Calculated properties

Within LDA, HfSi2O6 (C2) is found to have a volume of 13.4 Å³/atom.
Within MACE-MPA-0 (machine-learned potential), fluorite-type AuIn2 is found to have a bulk modulus of 52 GPa.